DFT results

| crystal | symmetry | system | theory | VBM depth below vacuum [eV] |
|---|---|---|---|---|
| ordered Ga0.2Al0.8P0.2As0.8 | #44 | (100) surface, film thickness 8.0 Å | r²SCAN+D4 | 5.7 |